Computed values

Q: What does DFT-r2SCAN give for a neutral B interstitial in Zr4RhCo [I422] (24-atom cell, from the pure elements)?
A: The formation enthalpy is -0.22 eV.